Simulation summary

We ran B2GP-PLYP-D3(BJ)//ωB97X-D3(BJ) on the electron-induced dipolar dissociation of gaseous PF2Cl into F⁻ and PFCl⁺ (remark: not checked against measurements) and found that its E_th (thermochemical, 0 K) is 10.57 eV.

We ran PBE0-D3(BJ)//ωB97X-D3(BJ) on the gas-phase dissociative ionization e⁻ + ZnMe(SiH3) → ZnMe⁺ + SiH3 + 2 e⁻ (remark: not checked against measurements) and found that its E_th (thermochemical, 0 K) is 10.19 eV.

When the gas-phase ion-pair formation e⁻ + Sc(MeCp) → Sc⁺ + MeCp⁻ + e⁻ is calculated with ωB97M-V//ωB97X-D3(BJ) (remark: not checked against measurements), the E_th (thermochemical, 0 K) is 8.18 eV.

When the gas-phase dissociative ionization e⁻ + SiF2(NH3) → SiF(NH3)⁺ + F + 2 e⁻ is calculated with B2GP-PLYP-D3(BJ)//ωB97X-D3(BJ) (remark: not checked against measurements), the E_th (thermochemical, 0 K) is 12.35 eV.

We ran ωB97M-V//ωB97X-D3(BJ) on dissociative electron attachment to gas-phase RuBr yielding Br⁻ and Ru (remark: not checked against measurements; includes a large, rough spin-orbit shift; an atom's spin-orbit lowering may be too small) and found that its E_th (thermochemical, 0 K) is 0.16 eV.

When the gas-phase dissociative electron attachment e⁻ + CuCp(NH3) → Cu(NH3) + Cp⁻ is calculated with r2SCAN-D4//ωB97X-D3(BJ) (remark: not checked against measurements), the E_th (thermochemical, 0 K) is 1.47 eV.

When dissociative electron ionisation of an isolated OsO3F2 molecule into OsO3F⁺, atomic fluorine and 2 outgoing electrons is calculated with PBE0-D3(BJ)//ωB97X-D3(BJ) (remark: not checked against measurements), the E_th (thermochemical, 0 K) is 12.53 eV.

We ran B2GP-PLYP-D3(BJ)//ωB97X-D3(BJ) on the gas-phase dissociative ionization e⁻ + SiCl3(SH) → SiCl3 + SH⁺ + 2 e⁻ (remark: not checked against measurements) and found that its E_th (thermochemical, 0 K) is 14.03 eV.

When the gas-phase dissociative electron attachment e⁻ + PCl2(NEt2) → PCl2⁻ + NEt2 is calculated with PBE0-D3(BJ)//ωB97X-D3(BJ) (remark: not checked against measurements), the E_th (thermochemical, 0 K) is 1.46 eV.

We ran PBE0-D3(BJ)//ωB97X-D3(BJ) on the gas-phase dissociative electron attachment e⁻ + TeH(NMe2) → TeH + NMe2⁻ (remark: not checked against measurements) and found that its E_th (thermochemical, 0 K) is 1.19 eV.

We ran ωB97M-V//ωB97X-D3(BJ) on the gas-phase dissociative electron attachment e⁻ + SnH2Me → SnH2 + CH3⁻ (remark: not checked against measurements) and found that its E_th (thermochemical, 0 K) is 1.68 eV.

When the gas-phase dissociative ionization e⁻ + SiCpCl → SiCp⁺ + Cl + 2 e⁻ is calculated with ωB97M-V//ωB97X-D3(BJ) (remark: not checked against measurements), the E_th (thermochemical, 0 K) is 9.39 eV.

We ran r2SCAN-D4//ωB97X-D3(BJ) on the dissociation of an isolated GeH3Cl molecule into GeH3 and Cl⁻ upon capture of a free electron (remark: not checked against measurements) and found that its E_th (thermochemical, 0 K) is 0.47 eV.

We ran B2GP-PLYP-D3(BJ)//ωB97X-D3(BJ) on the O-loss channel forming TaOBr⁻ in DEA to gaseous TaO2Br (remark: not checked against measurements) and found that its E_th (thermochemical, 0 K) is 5.25 eV.

We ran B2GP-PLYP-D3(BJ)//ωB97X-D3(BJ) on the gas-phase dissociative electron attachment e⁻ + SiCl2(OMe) → SiCl(OMe)⁻ + Cl (remark: not checked against measurements) and found that its E_th (thermochemical, 0 K) is 2.29 eV.

We ran B2GP-PLYP-D3(BJ)//ωB97X-D3(BJ) on the gas-phase ion-pair formation e⁻ + Et2S → CH3CH2SCH2CH2⁺ (rearranged) + H⁻ + e⁻ (parent molecule: diethyl sulfide) (remark: not checked against measurements) and found that its E_th (thermochemical, 0 K) is 9.78 eV.

We ran ωB97M-V//ωB97X-D3(BJ) on the gas-phase dissociative electron attachment e⁻ + IrCl3(OH) → IrCl2(OH) + Cl⁻ (remark: not checked against measurements; a ground state's spin is unsure) and found that its E_th (thermochemical, 0 K) is -1.34 eV.

When the gas-phase dissociative electron attachment e⁻ + Rh(CO)(PMe3) → Rh(PMe3)⁻ + CO is calculated with r2SCAN-D4//ωB97X-D3(BJ) (remark: not checked against measurements), the E_th (thermochemical, 0 K) is 1.58 eV.

We ran r2SCAN-D4//ωB97X-D3(BJ) on the gas-phase ion-pair formation e⁻ + SnMe3(Me-amd) → SnMe3⁺ + Me-amd⁻ + e⁻ (Me-amd: N,N'-dimethylacetamidinato) (remark: not checked against measurements) and found that its E_th (thermochemical, 0 K) is 7.70 eV.

We ran CCSD(T)//ωB97X-D3(BJ) on the gas-phase ion-pair formation e⁻ + MoO2Me → Mo(O)Me⁺ + O⁻ + e⁻ (remark: not checked against measurements; some of this molecule's thresholds have a large triples correction) and found that its E_th (thermochemical, 0 K) is 12.77 eV.

We ran r2SCAN-D4//ωB97X-D3(BJ) on the gas-phase dissociative ionization e⁻ + RuCl3(OH) → RuCl2(OH) + Cl⁺ + 2 e⁻ (remark: not checked against measurements; a ground state's spin is unsure) and found that its E_th (thermochemical, 0 K) is 15.70 eV.

We ran r2SCAN-D4//ωB97X-D3(BJ) on the gas-phase ion-pair formation e⁻ + CF3C≡CF → CF3⁺ + C2F⁻ + e⁻ (parent molecule: tetrafluoropropyne) (remark: not checked against measurements) and found that its E_th (thermochemical, 0 K) is 11.19 eV.

We ran ωB97M-V//ωB97X-D3(BJ) on the gas-phase reaction e + AsOCl → AsO + Cl⁺ + 2e (remark: not checked against measurements) and found that its E_th (thermochemical, 0 K) is 16.42 eV.

When the gas-phase reaction e + RhOF → RhF + O⁺ + 2e is calculated with r2SCAN-D4//ωB97X-D3(BJ) (remark: not checked against measurements; an electronic state is unsure), the E_th (thermochemical, 0 K) is 18.22 eV.

When the gas-phase reaction e + SeOBr → SeBr + O⁺ + 2e is calculated with r2SCAN-D4//ωB97X-D3(BJ) (remark: not checked against measurements), the E_th (thermochemical, 0 K) is 17.81 eV.

When the gas-phase dissociative ionization e⁻ + i-C3F7CN → i-C3F7 + CN⁺ + 2 e⁻ (parent molecule: heptafluoroisobutyronitrile) is calculated with r2SCAN-D4//ωB97X-D3(BJ), the E_th (thermochemical, 0 K) is 18.36 eV.

When the gas-phase ion-pair formation e⁻ + Co(CO)(NO)(CNMe) → Co(CO)(CNMe)⁺ + NO⁻ + e⁻ (CNMe: methyl isocyanide) is calculated with r2SCAN-D4//ωB97X-D3(BJ) (remark: not checked against measurements), the E_th (thermochemical, 0 K) is 8.30 eV.

We ran r2SCAN-D4//ωB97X-D3(BJ) on the gas-phase dissociative ionization e⁻ + dmp → (CH3)2NCH2CH2CH + H⁺ + 2 e⁻ (parent molecule: 3-dimethylaminopropyl radical) (remark: not checked against measurements; a ground state's spin is unsure) and found that its E_th (thermochemical, 0 K) is 18.09 eV.

We ran B2GP-PLYP-D3(BJ)//ωB97X-D3(BJ) on the Co(CO)(NO)(N2)⁻ + CO⁺ ion-pair channel of gas-phase Co(CO)2(NO)(N2) under electron impact (remark: not checked against measurements; the double hybrid and the other functionals disagree) and found that its E_th (thermochemical, 0 K) is 14.92 eV.

We ran r2SCAN-D4//ωB97X-D3(BJ) on neutral loss of N2 on electron ionization of gaseous Mo(CO)(N2) (products: Mo(CO)⁺ + N2 + 2 e⁻) (remark: not checked against measurements; a ground state's spin is unsure) and found that its E_th (thermochemical, 0 K) is 7.66 eV.

We ran CCSD(T)//ωB97X-D3(BJ) on the reaction BH(OH2)(g) + e⁻ → BH⁻(g) + H2O(g) (remark: not checked against measurements; a structure keeps a stray imaginary mode; the neutral has a lower form) and found that its E_th (thermochemical, 0 K) is 0.11 eV.

When the gas-phase ion-pair formation e⁻ + GaCpMe → GaCp⁺ + CH3⁻ + e⁻ is calculated with CCSD(T)//ωB97X-D3(BJ) (remark: not checked against measurements), the E_th (thermochemical, 0 K) is 8.45 eV.